Calculated properties

crystal  space group  functional  remark  result
L12 TiIr3  Pm-3m  RPBE  not checked against measurements  areal ballistic conductance for transport normal to the (001) plane 0.962 ×10¹⁵ S/m²; areal ballistic conductance for transport normal to the (110) plane 0.925 ×10¹⁵ S/m²; areal ballistic conductance for transport normal to the (111) plane 0.941 ×10¹⁵ S/m²; mean ballistic G/A, averaged over all planes 0.943 ×10¹⁵ S/m²
dissociation of adsorbed CH₃N into adsorbed CH₂N and H on W(110)  -  harmonic transition-state theory on r2SCAN+rVV10//rev-vdW-DF2  the same calculation in rev-vdW-DF2 missed its lab check on barriers  log10 of the rate constant of the forward reaction in s⁻¹ at 200 °C 8.4; log10 of the rate constant of the forward reaction in s⁻¹ at 300 °C 9.1; log10 of the rate constant of the forward reaction in s⁻¹ at 400 °C 9.6; log₁₀(k_−1/s⁻¹), reverse step, per site with θ = 1 for each reacting adsorbate, T = 300 °C 6.1